Relaxed structures from a DFT study of these cases:
- Fe on Ga's site with added H near the interface of Al2O3 on GaN(0001)
- Fe on Ga's site near the interface of Al2O3 on GaN(0001)

They can include metastable forms and reference structures, such as a clean host or a free molecule. Learned potentials proposed many of the starting structures, and made any amorphous part.

A periodic cell (Al52FeGa74H4N75O79, charge -2, net moment 1 μB), relaxed in r2SCAN:
285
Lattice="11.4785 0 0 -0.4415 11.47 0 -0.3313 -0.3754 23.6772" pbc="T T T"
N 7.864 5.503 0.023
N 0.794 10.092 0.02
N 8.741 2.462 0.096
N 2.526 4.012 0.071
N 10.956 4.793 0.116
N 6.964 8.558 0.138
N 6.541 0.178 0.216
N 0.336 1.694 0.175
N 4.75 6.27 0.158
N 1.686 7.067 0.239
N 3.908 9.37 0.181
N 10.047 7.839 0.278
N 9.156 10.893 0.273
Ga 5.162 1.49 0.668
Ga 2.158 2.199 0.698
Ga 7.356 3.744 0.672
Ga 4.313 4.473 0.75
Ga 2.544 10.633 0.742
Ga 8.3 0.738 0.847
Ga 10.476 3.014 0.766
Ga 1.226 5.25 0.803
Ga 9.578 6.011 0.802
Ga 6.557 6.755 0.771
Ga 3.482 7.578 0.817
Ga 0.345 8.363 0.83
Ga 5.672 9.835 0.824
Ga 10.969 11.344 0.794
Ga 8.686 9.087 0.883
N 5.188 1.451 2.649
N 2.113 2.212 2.658
N 10.501 2.981 2.71
N 7.396 3.737 2.664
N 4.308 4.497 2.705
N 1.228 5.272 2.738
N 9.612 6.024 2.745
N 6.531 6.794 2.724
N 3.438 7.569 2.747
N 2.541 10.63 2.697
N 10.955 11.382 2.729
N 8.287 0.7 2.767
N 0.355 8.339 2.758
N 8.723 9.096 2.798
N 5.652 9.863 2.753
Ga 3.433 0.946 3.338
Ga 5.641 3.222 3.334
Ga 6.508 0.193 3.37
Ga 0.355 1.706 3.356
Ga 8.727 2.491 3.372
Ga 2.549 3.983 3.362
Ga 10.942 4.757 3.39
Ga 7.841 5.506 3.364
Ga 4.763 6.28 3.362
Ga 1.672 7.054 3.4
Ga 10.062 7.812 3.396
Ga 6.958 8.576 3.409
Ga 3.87 9.364 3.372
Ga 0.797 10.12 3.409
Ga 9.18 10.891 3.397
N 6.516 0.186 5.314
N 3.428 0.951 5.284
N 0.35 1.707 5.301
N 8.741 2.474 5.324
N 5.646 3.23 5.29
N 2.542 3.991 5.316
N 10.943 4.757 5.339
N 7.85 5.521 5.312
N 4.76 6.295 5.311
N 1.665 7.049 5.339
N 10.063 7.814 5.337
N 6.968 8.591 5.346
N 3.871 9.357 5.312
N 0.786 10.113 5.343
N 9.178 10.884 5.333
Ga 4.315 4.504 5.931
Ga 11.387 -0.071 6
Ga 8.289 0.682 5.969
Ga 5.184 1.453 5.953
Ga 2.105 2.204 5.973
Ga 10.512 2.968 5.983
Ga 7.408 3.741 5.957
Ga 1.227 5.269 5.995
Ga 9.613 6.032 5.974
Ga 6.531 6.8 5.955
Ga 3.43 7.575 5.958
Ga 0.345 8.332 6.017
Ga 8.749 9.098 5.981
Ga 5.632 9.873 5.967
Ga 2.553 10.641 5.983
N 11.361 -0.044 7.912
N 8.279 0.673 7.919
N 5.183 1.469 7.898
N 2.099 2.204 7.933
N 10.513 2.97 7.942
N 7.413 3.744 7.907
N 4.314 4.517 7.876
N 9.596 6.019 7.922
N 6.539 6.816 7.9
N 3.425 7.578 7.906
N 0.329 8.26 7.948
N 8.765 9.093 7.928
N 5.642 9.88 7.912
N 2.599 10.664 7.891
N 1.222 5.253 7.965
Ga 8.739 2.451 8.537
Ga 5.636 3.239 8.509
Ga 2.57 3.974 8.542
Ga 4.763 6.309 8.489
Ga 6.983 8.622 8.516
Ga 3.847 9.382 8.536
Ga 6.504 0.207 8.554
Ga 3.424 0.925 8.578
Ga 0.344 1.661 8.614
Ga 10.905 4.756 8.577
Ga 7.84 5.529 8.559
Ga 1.669 7.063 8.582
Ga 10.071 7.791 8.59
Fe 0.793 10.07 8.596
Ga 9.214 10.888 8.569
N 5.629 3.251 10.442
N 4.779 6.32 10.417
N 6.481 0.252 10.511
N 3.397 0.916 10.546
N 8.737 2.45 10.482
N 2.601 3.966 10.511
N 7.81 5.528 10.527
N 6.99 8.663 10.454
N 3.858 9.372 10.486
N 9.212 10.886 10.526
N 0.343 1.627 10.626
N 10.874 4.738 10.562
N 1.698 7.014 10.576
N 10.063 7.742 10.553
N 0.799 9.985 10.647
Ga 7.391 3.715 11.049
Ga 1.224 5.207 11.001
Ga 10.478 2.918 11.13
Ga 4.372 4.558 11.066
Ga 6.51 6.869 11.064
Ga 3.483 7.588 11.083
Ga 8.78 9.109 11.084
Ga 5.63 9.921 11.051
Ga 8.281 0.663 11.17
Ga 5.133 1.518 11.174
Ga 2.116 2.199 11.192
Ga 2.517 10.593 11.199
Ga 9.534 6.014 11.27
Ga 0.342 8.236 11.257
Ga -0.5 11.245 11.28
H 8.302 0.628 12.707
O 1.102 5.02 12.843
O 6.58 7.377 12.839
O 7.315 3.373 12.884
O 4.77 4.785 12.919
O 3.879 7.508 12.895
O 9.069 8.971 12.929
O 5.35 9.988 12.88
O 4.776 1.954 12.96
O 1.834 2.445 13.045
O 10.396 2.996 13.088
O 9.023 6.13 13.144
O -0.273 10.732 13.127
O 2.566 10.854 13.113
O 0.21 7.852 13.195
Al 5.604 3.323 13.741
Al 8.141 7.674 13.653
Al 0.514 3.575 13.78
Al 5.296 8.373 13.798
Al 8.733 2.901 13.877
Al 4.018 6.066 13.918
Al 0.828 6.373 13.934
Al 4.178 10.878 13.927
Al 10.57 9.213 14.057
Al 1.131 11.153 14.297
Al 2.856 2.411 14.512
O 8.646 1.334 14.758
O -0.302 5.242 14.832
O 2.417 6.202 14.767
Al 9.331 5.736 14.911
O 6.963 8.614 14.858
O 5.523 0.464 15.01
O 4.114 3.618 15.003
O 4.254 9.411 14.973
O 5.076 6.848 15.069
O 9.633 7.622 15.114
O 0.417 0.801 15.171
O 6.634 2.978 15.236
O 8.968 4.013 15.186
O 0.724 9.651 15.245
O 9.442 10.243 15.231
O 3.029 0.778 15.253
Al 10.147 0.501 15.353
O 1.36 3.161 15.36
Al 7.011 1.174 15.585
O 7.521 5.934 15.669
Al 7.957 9.635 15.943
Al 6.495 7.314 16.124
Al 7.456 4.216 16.294
Al 4.482 0.848 16.496
Al 2.411 6.491 16.512
Al 0.628 1.972 16.623
Al -0.169 5.055 16.627
O 7.238 11.086 16.552
Al 4.345 3.97 16.729
Al 4.064 9.157 16.66
O 10.324 1.426 16.839
O 0.746 6.468 16.934
O 2.576 8.217 16.851
Al 0.979 9.128 16.893
O 9.724 5.826 16.967
Al 9.618 7.612 17.015
O 7.966 8.273 17.091
O 6.139 1.438 17.205
O 3.817 2.38 17.295
O 5.324 8.057 17.348
O 5.922 4.523 17.381
O 3.236 5.224 17.417
O 10.774 8.898 17.437
O -0.034 3.541 17.502
O 3.971 10.754 17.454
O 8.502 3.815 17.775
Al 9.569 2.46 18.015
Al 7.143 0.368 18.071
O 1.495 1.395 18.114
O 1.559 9.869 18.476
O 8.491 1.191 18.747
Al 9.06 5.361 18.693
Al 3.312 2.333 18.985
O 9.697 7.233 19.006
Al 5.07 7.682 19.062
Al 10.262 9.296 19.12
Al 1.525 -0.012 19.207
Al 5.894 4.646 19.21
O 5.902 10.798 19.246
O 2.13 3.685 19.331
O 8.672 10.125 19.331
O -0.636 11.017 19.308
Al 0.308 3.469 19.38
O 10.711 4.965 19.434
Al 2.928 5.325 19.37
O 4.648 6.018 19.418
O 3.745 8.818 19.411
Al 4.085 10.658 19.352
O 10.56 2.196 19.501
O 1.681 6.649 19.464
O 3.395 0.611 19.59
Al 1.944 8.453 19.647
Al 9.855 0.501 19.669
O 4.809 3.28 19.675
O 7.539 5.217 19.701
Al -0.191 6.669 19.807
O 6.499 8.097 19.928
Al 7.109 9.69 19.857
O 0.12 8.505 20.071
O 1.579 -0.273 21.127
O 6.735 2.097 21.323
O 0.536 3.631 21.299
O 3.048 5.135 21.293
O 3.975 10.626 21.311
O 9.313 0.629 21.398
O 3.394 2.291 21.53
O 5.808 4.783 21.514
O 10.785 6.32 21.545
O 2.043 8.662 21.462
Al 5.242 2.946 21.561
O 8.966 3.862 21.567
O 7.24 9.763 21.624
Al 3.162 0.462 21.676
Al 7.607 5.139 21.654
O 8.024 6.929 21.713
O 4.827 7.648 21.728
O 10.02 9.267 21.714
Al 0.475 9.598 21.761
Al 8.347 2.138 21.891
Al 2.231 3.648 21.87
Al 10.609 4.523 21.919
Al 6.631 8.073 21.887
Al 4.477 5.901 21.98
Al 3.666 9.011 22.012
Al 9.631 7.53 22.135
Al 8.762 10.482 22.139
H -0.016 1.297 22.831
H 6.246 -0.228 22.872
H 1.351 6.717 22.896
N 3.094 0.515 23.636
N 5.26 2.873 23.628

A periodic cell (Al52FeGa74H4N75O79, charge -1), relaxed in r2SCAN:
285
Lattice="11.4785 0 0 -0.4415 11.47 0 -0.3313 -0.3754 23.6772" pbc="T T T"
N 7.863 5.502 0.033
N 0.794 10.092 0.03
N 8.742 2.46 0.105
N 2.526 4.01 0.079
N 10.955 4.79 0.117
N 6.964 8.559 0.146
N 6.541 0.177 0.228
N 0.337 1.691 0.186
N 4.749 6.269 0.164
N 1.685 7.067 0.248
N 3.906 9.371 0.186
N 10.046 7.837 0.286
N 9.157 10.893 0.279
Ga 5.161 1.488 0.675
Ga 2.159 2.197 0.704
Ga 7.357 3.742 0.675
Ga 2.544 10.631 0.747
Ga 10.476 3.012 0.77
Ga 4.313 4.473 0.753
Ga 1.224 5.247 0.802
Ga 9.578 6.007 0.802
Ga 6.557 6.755 0.773
Ga 3.483 7.578 0.819
Ga 0.343 8.363 0.835
Ga 5.67 9.833 0.829
Ga 10.968 11.341 0.801
Ga 8.302 0.736 0.853
Ga 8.685 9.088 0.886
N 5.187 1.448 2.658
N 2.114 2.208 2.667
N 10.504 2.977 2.716
N 7.397 3.733 2.669
N 4.309 4.496 2.709
N 1.228 5.268 2.738
N 9.612 6.018 2.747
N 6.532 6.793 2.728
N 2.539 10.628 2.706
N 10.957 11.378 2.738
N 8.291 0.696 2.775
N 3.439 7.57 2.751
N 0.354 8.336 2.766
N 8.723 9.098 2.803
N 5.648 9.861 2.761
Ga 3.433 0.942 3.347
Ga 5.641 3.22 3.336
Ga 6.51 0.191 3.374
Ga 0.356 1.702 3.365
Ga 8.729 2.489 3.375
Ga 2.55 3.981 3.364
Ga 10.943 4.754 3.392
Ga 7.84 5.503 3.364
Ga 4.763 6.28 3.362
Ga 1.675 7.048 3.394
Ga 10.056 7.807 3.39
Ga 6.956 8.575 3.411
Ga 3.867 9.365 3.381
Ga 0.797 10.116 3.418
Ga 9.184 10.89 3.408
N 6.52 0.186 5.317
N 3.427 0.944 5.295
N 0.352 1.7 5.312
N 8.742 2.473 5.325
N 5.644 3.23 5.29
N 2.543 3.989 5.315
N 10.943 4.754 5.339
N 7.845 5.518 5.309
N 4.759 6.297 5.31
N 1.669 7.038 5.332
N 10.05 7.805 5.329
N 6.964 8.594 5.347
N 3.862 9.365 5.324
N 9.192 10.886 5.348
N 0.784 10.1 5.357
Ga 4.316 4.505 5.932
Ga -0.077 -0.076 6.027
Ga 8.293 0.682 5.972
Ga 5.186 1.452 5.958
Ga 2.108 2.205 5.981
Ga 10.514 2.966 5.989
Ga 7.407 3.738 5.958
Ga 1.227 5.262 5.998
Ga 9.607 6.024 5.975
Ga 6.53 6.8 5.956
Ga 3.428 7.575 5.958
Ga 0.335 8.299 5.992
Ga 8.747 9.097 5.981
Ga 5.629 9.875 5.969
Ga 2.541 10.643 6.008
N 8.302 0.666 7.919
N 5.187 1.465 7.897
N 2.108 2.215 7.933
N 10.52 2.963 7.941
N 7.412 3.736 7.903
N 4.32 4.521 7.873
N 9.582 6.004 7.918
N 6.538 6.82 7.897
N 3.422 7.582 7.901
N 0.296 8.167 7.917
N 8.759 9.094 7.924
N 5.621 9.887 7.911
N 2.528 10.673 7.935
N -0.04 -0.072 7.961
N 1.227 5.241 7.962
Ga 8.745 2.451 8.539
Ga 5.637 3.237 8.508
Ga 2.579 3.976 8.547
Ga 4.764 6.314 8.489
Ga 6.972 8.629 8.515
Ga 3.823 9.392 8.541
Fe 0.762 9.93 8.506
Ga 6.514 0.209 8.555
Ga 3.417 0.932 8.585
Ga 0.367 1.661 8.626
Ga 10.904 4.755 8.574
Ga 7.831 5.522 8.559
Ga 1.678 7.043 8.587
Ga 10.041 7.774 8.596
Ga 9.243 10.882 8.574
N 5.631 3.261 10.438
N 4.778 6.329 10.413
N 6.987 8.671 10.448
N 6.487 0.257 10.507
N 3.404 0.94 10.543
N 8.739 2.458 10.481
N 2.603 3.98 10.511
N 7.809 5.535 10.524
N 10.058 7.749 10.547
N 3.852 9.382 10.483
N 0.798 10.023 10.522
N 9.214 10.893 10.523
N 0.35 1.65 10.625
N 10.873 4.748 10.556
N 1.697 7.024 10.569
Ga 1.222 5.217 11.002
Ga 10.479 2.929 11.131
Ga 7.392 3.722 11.05
Ga 4.375 4.566 11.067
Ga 6.509 6.876 11.063
Ga 3.483 7.598 11.084
Ga 8.775 9.118 11.083
Ga 5.626 9.929 11.051
Ga 8.285 0.67 11.17
Ga 5.142 1.526 11.171
Ga 2.123 2.215 11.201
Ga 0.343 8.268 11.216
Ga 2.506 10.618 11.165
Ga -0.486 11.26 11.241
Ga 9.533 6.021 11.27
H 8.31 0.632 12.706
O 1.102 5.031 12.838
O 6.579 7.382 12.835
O 7.318 3.382 12.881
O 4.769 4.789 12.916
O 3.877 7.51 12.891
O 9.066 8.97 12.921
O 5.347 9.993 12.876
O 4.791 1.952 12.953
O 1.837 2.462 13.048
O 10.395 3.009 13.081
O 9.025 6.131 13.136
O -0.246 10.709 13.077
O 2.562 10.854 13.085
O 0.215 7.862 13.161
Al 5.605 3.325 13.739
Al 8.139 7.676 13.652
Al 0.512 3.59 13.782
Al 5.294 8.379 13.796
Al 8.734 2.906 13.876
Al 4.016 6.07 13.918
Al 0.829 6.388 13.923
Al 4.171 10.887 13.918
Al 10.575 9.213 14.037
Al 1.131 11.151 14.275
Al 2.847 2.416 14.522
O 8.648 1.339 14.754
O -0.298 5.248 14.826
O 2.413 6.209 14.764
Al 9.333 5.738 14.906
O 6.963 8.617 14.854
O 5.525 0.464 15.006
O 4.112 3.621 14.998
O 4.246 9.417 14.966
O 0.411 0.801 15.146
O 5.075 6.855 15.065
O 9.639 7.621 15.105
O 3.031 0.773 15.236
O 6.636 2.982 15.233
O 8.974 4.016 15.186
O 0.722 9.652 15.232
O 9.445 10.245 15.21
Al 10.143 0.502 15.351
O 1.352 3.163 15.365
Al 7.013 1.176 15.581
O 7.523 5.938 15.661
Al 7.963 9.638 15.934
Al 6.497 7.318 16.121
Al 7.46 4.218 16.292
Al 4.487 0.844 16.49
Al 2.408 6.491 16.512
O 7.249 11.09 16.549
Al 0.625 1.966 16.619
Al -0.169 5.049 16.622
Al 4.348 3.972 16.725
Al 4.062 9.157 16.653
O 10.329 1.415 16.841
O 2.573 8.219 16.849
O 0.747 6.458 16.943
Al 0.98 9.137 16.886
O 9.725 5.825 16.967
Al 9.622 7.612 17.009
O 7.972 8.277 17.085
O 6.14 1.436 17.202
O 3.818 2.379 17.284
O 5.324 8.059 17.347
O 5.924 4.527 17.377
O 3.238 5.225 17.419
O 10.777 8.9 17.433
O -0.045 3.537 17.506
O 3.969 10.754 17.453
O 8.503 3.814 17.776
Al 9.576 2.46 18.015
Al 7.147 0.369 18.068
O 1.502 1.393 18.108
O 1.559 9.87 18.478
O 8.494 1.191 18.749
Al 9.06 5.36 18.693
Al 3.305 2.33 18.97
O 9.7 7.232 19.006
Al 5.069 7.683 19.061
Al 10.264 9.297 19.115
Al 1.525 -0.011 19.207
Al 5.893 4.644 19.203
O 5.902 10.8 19.246
O 2.128 3.682 19.336
O 8.675 10.123 19.347
O -0.635 11.017 19.311
Al 0.306 3.469 19.383
Al 2.927 5.325 19.37
O 4.648 6.018 19.426
O 3.744 8.818 19.421
Al 4.085 10.66 19.35
O 10.564 2.193 19.507
O 10.706 4.961 19.45
O 1.68 6.649 19.472
O 3.393 0.613 19.597
Al 1.942 8.453 19.649
Al 9.856 0.501 19.673
O 4.806 3.279 19.675
O 7.537 5.214 19.705
Al -0.192 6.669 19.81
O 6.495 8.098 19.935
Al 7.107 9.692 19.861
O 0.116 8.508 20.077
O 1.577 -0.27 21.136
O 6.731 2.092 21.338
O 0.537 3.626 21.308
O 3.046 5.134 21.3
O 3.976 10.629 21.32
O 9.316 0.63 21.407
O 3.4 2.29 21.548
O 5.806 4.778 21.528
O 2.04 8.662 21.469
Al 5.239 2.945 21.559
O 8.963 3.86 21.577
O 10.786 6.322 21.554
O 7.237 9.764 21.631
Al 3.163 0.463 21.678
Al 7.604 5.136 21.652
O 8.021 6.926 21.722
O 4.827 7.648 21.741
O 10.022 9.266 21.732
Al 0.474 9.599 21.763
Al 8.346 2.136 21.896
Al 2.233 3.646 21.873
Al 10.609 4.523 21.914
Al 6.63 8.074 21.888
Al 4.476 5.901 21.98
Al 3.664 9.011 22.012
Al 9.63 7.529 22.14
Al 8.761 10.481 22.141
H -0.014 1.293 22.842
H 6.246 -0.228 22.884
H 1.35 6.719 22.905
N 3.093 0.515 23.648
N 5.26 2.87 23.643

A periodic cell (Al52FeGa74H4N75O79, net moment 1 μB), relaxed in r2SCAN:
285
Lattice="11.4785 0 0 -0.4415 11.47 0 -0.3313 -0.3754 23.6772" pbc="T T T"
N 7.862 5.499 0.037
N 0.794 10.089 0.034
N 8.741 2.459 0.108
N 2.526 4.007 0.081
N 10.954 4.787 0.123
N 6.963 8.556 0.149
N 6.54 0.174 0.231
N 0.337 1.689 0.189
N 4.748 6.266 0.167
N 1.685 7.064 0.25
N 3.906 9.367 0.188
N 10.045 7.834 0.289
N 9.156 10.89 0.282
Ga 5.16 1.486 0.672
Ga 2.159 2.196 0.702
Ga 7.355 3.74 0.673
Ga 2.545 10.629 0.743
Ga 10.475 3.01 0.768
Ga 4.313 4.47 0.751
Ga 1.224 5.245 0.801
Ga 9.576 6.005 0.802
Ga 6.556 6.752 0.771
Ga 3.482 7.575 0.818
Ga 0.342 8.359 0.831
Ga 5.67 9.83 0.826
Ga 10.967 11.338 0.796
Ga 8.301 0.734 0.85
Ga 8.685 9.085 0.885
N 5.186 1.444 2.663
N 2.113 2.204 2.672
N 10.504 2.974 2.72
N 7.397 3.73 2.673
N 4.308 4.492 2.713
N 1.228 5.266 2.743
N 6.531 6.789 2.731
N 2.541 10.625 2.707
N 10.955 11.376 2.739
N 8.29 0.694 2.777
N 9.613 6.016 2.752
N 3.437 7.566 2.755
N 0.354 8.332 2.765
N 8.723 9.093 2.807
N 5.649 9.857 2.763
Ga 3.433 0.939 3.341
Ga 5.641 3.218 3.332
Ga 6.509 0.188 3.367
Ga 0.355 1.699 3.358
Ga 8.728 2.487 3.37
Ga 2.549 3.979 3.36
Ga 10.942 4.751 3.387
Ga 7.84 5.5 3.36
Ga 4.763 6.276 3.357
Ga 1.673 7.046 3.394
Ga 10.059 7.804 3.389
Ga 6.956 8.57 3.405
Ga 3.869 9.36 3.371
Ga 0.796 10.112 3.4
Ga 9.181 10.886 3.399
N 6.52 0.182 5.317
N 3.425 0.938 5.301
N 0.35 1.691 5.318
N 8.742 2.469 5.327
N 5.644 3.225 5.293
N 2.541 3.985 5.318
N 10.943 4.747 5.341
N 7.847 5.515 5.312
N 4.758 6.292 5.311
N 1.663 7.042 5.341
N 10.059 7.805 5.338
N 6.965 8.589 5.348
N 3.864 9.359 5.325
N 0.785 10.1 5.344
N 9.189 10.88 5.348
Ga 5.188 1.449 5.949
Ga 4.316 4.5 5.926
Ga -0.081 -0.087 5.992
Ga 8.292 0.68 5.963
Ga 2.106 2.203 5.974
Ga 10.511 2.961 5.981
Ga 7.407 3.736 5.953
Ga 1.225 5.26 5.989
Ga 9.61 6.021 5.967
Ga 6.53 6.795 5.95
Ga 3.43 7.567 5.952
Ga 0.34 8.315 5.994
Ga 8.745 9.089 5.974
Ga 5.633 9.871 5.96
Ga 2.542 10.633 5.972
N 8.302 0.663 7.916
N 5.181 1.454 7.895
N 2.102 2.207 7.933
N 10.523 2.946 7.941
N 7.416 3.735 7.902
N 4.316 4.513 7.87
N 9.6 6.011 7.916
N 6.539 6.813 7.894
N 3.42 7.576 7.9
N 0.33 8.29 7.944
N 8.762 9.086 7.923
N 5.623 9.883 7.907
N 2.522 10.651 7.928
N -0.046 -0.1 7.955
N 1.218 5.255 7.959
Ga 8.741 2.448 8.542
Ga 5.637 3.236 8.505
Ga 2.574 3.982 8.543
Ga 4.766 6.303 8.488
Ga 6.974 8.617 8.514
Ga 3.852 9.365 8.542
Ga 6.514 0.203 8.556
Ga 3.426 0.945 8.586
Ga 0.361 1.668 8.631
Ga 10.904 4.746 8.578
Ga 7.839 5.524 8.557
Ga 1.671 7.055 8.578
Ga 10.058 7.779 8.587
Fe 0.806 10.077 8.588
Ga 9.208 10.869 8.577
N 5.632 3.256 10.432
N 4.779 6.324 10.41
N 6.987 8.667 10.446
N 6.488 0.252 10.503
N 3.403 0.932 10.539
N 8.741 2.452 10.48
N 2.602 3.977 10.504
N 7.812 5.533 10.52
N 10.064 7.749 10.539
N 3.853 9.377 10.479
N 0.802 10.018 10.542
N 9.218 10.886 10.521
N 0.349 1.639 10.625
N 10.875 4.743 10.554
N 1.697 7.027 10.56
Ga 7.393 3.719 11.049
Ga 1.224 5.215 11.003
Ga 10.476 2.928 11.141
Ga 4.377 4.561 11.068
Ga 6.509 6.87 11.068
Ga 3.487 7.589 11.087
Ga 8.773 9.109 11.089
Ga 5.632 9.924 11.059
Ga 8.283 0.667 11.175
Ga 5.149 1.524 11.171
Ga 2.126 2.216 11.204
Ga 0.336 8.238 11.239
Ga 2.535 10.618 11.192
Ga 9.533 6.018 11.274
Ga -0.505 11.271 11.278
H 8.318 0.609 12.709
O 1.105 5.03 12.835
O 6.582 7.387 12.832
O 4.789 1.944 12.946
O 7.317 3.373 12.874
O 4.772 4.784 12.912
O 3.879 7.511 12.888
O 9.073 8.964 12.918
O 5.337 9.999 12.875
O 1.837 2.457 13.042
O 10.396 3.006 13.079
O 9.031 6.132 13.133
O -0.241 10.703 13.074
O 2.558 10.842 13.081
O 0.224 7.856 13.156
Al 5.605 3.317 13.742
Al 8.14 7.674 13.658
Al 0.511 3.592 13.789
Al 5.294 8.386 13.803
Al 8.729 2.906 13.882
Al 4.025 6.069 13.917
Al 0.837 6.382 13.932
Al 4.166 10.898 13.932
Al 10.572 9.202 14.059
Al 1.133 11.144 14.292
Al 2.847 2.406 14.52
O 8.652 1.335 14.748
O -0.29 5.237 14.824
O 2.424 6.203 14.76
Al 9.339 5.738 14.91
O 6.965 8.623 14.851
O 5.534 0.471 15.008
O 4.118 3.608 14.992
O 4.247 9.424 14.968
O 5.081 6.861 15.06
O 9.65 7.626 15.099
O 0.414 0.79 15.155
O 3.044 0.75 15.214
O 6.647 2.982 15.226
O 8.977 4.018 15.183
O 0.713 9.635 15.226
O 9.443 10.247 15.208
Al 10.143 0.503 15.36
O 1.36 3.15 15.358
Al 7.022 1.178 15.587
O 7.527 5.944 15.65
Al 7.962 9.643 15.938
Al 6.5 7.321 16.123
Al 7.461 4.224 16.288
Al 4.498 0.844 16.495
Al 2.417 6.496 16.509
Al 0.625 1.972 16.626
Al -0.162 5.062 16.628
O 7.256 11.097 16.555
Al 4.345 3.969 16.721
Al 4.068 9.162 16.658
O 10.328 1.433 16.838
O 2.582 8.222 16.843
O 0.745 6.489 16.909
Al 0.977 9.117 16.886
O 9.728 5.828 16.958
Al 9.623 7.614 17.017
O 7.972 8.275 17.079
O 6.147 1.442 17.204
O 3.815 2.374 17.275
O 5.327 8.06 17.347
O 5.922 4.529 17.367
O 3.231 5.22 17.412
O 10.77 8.908 17.431
O -0.023 3.55 17.504
O 3.974 10.757 17.456
O 8.504 3.82 17.772
Al 9.567 2.462 18.021
Al 7.148 0.372 18.076
O 1.509 1.392 18.107
O 1.556 9.863 18.473
Al 9.059 5.363 18.694
O 8.495 1.194 18.756
Al 3.298 2.325 18.963
O 9.697 7.229 19.001
Al 5.07 7.682 19.062
Al 10.265 9.305 19.115
Al 1.528 -0.015 19.205
Al 5.89 4.642 19.196
O 5.904 10.802 19.25
O 2.13 3.681 19.341
O -0.634 11.023 19.309
Al 0.307 3.474 19.385
O 10.706 4.964 19.446
Al 2.926 5.324 19.372
O 4.647 6.016 19.42
O 3.745 8.818 19.422
O 8.676 10.126 19.352
Al 4.088 10.659 19.357
O 10.566 2.198 19.503
O 1.675 6.647 19.462
O 3.392 0.61 19.599
Al 1.941 8.452 19.649
Al 9.859 0.505 19.678
O 4.804 3.276 19.668
O 7.533 5.212 19.703
Al -0.196 6.671 19.814
O 6.496 8.099 19.936
Al 7.108 9.692 19.866
O 0.113 8.507 20.077
O 1.577 -0.275 21.137
O 6.73 2.089 21.341
O 0.536 3.628 21.31
O 3.043 5.136 21.301
O 3.976 10.626 21.324
O 9.319 0.631 21.411
O 5.804 4.775 21.53
O 2.038 8.655 21.47
O 3.402 2.29 21.552
Al 5.237 2.943 21.553
O 8.961 3.859 21.579
Al 7.601 5.133 21.648
O 10.783 6.321 21.556
O 7.237 9.762 21.636
Al 3.163 0.462 21.676
O 8.019 6.923 21.724
O 4.827 7.645 21.743
O 10.023 9.265 21.738
Al 0.473 9.596 21.763
Al 8.345 2.135 21.897
Al 2.233 3.646 21.87
Al 10.607 4.522 21.918
Al 6.629 8.072 21.888
Al 4.475 5.899 21.982
Al 3.663 9.008 22.011
Al 9.628 7.528 22.141
Al 8.762 10.48 22.142
H -0.016 1.293 22.845
H 6.245 -0.231 22.887
H 1.351 6.715 22.907
N 5.26 2.867 23.648
N 3.093 0.513 23.651
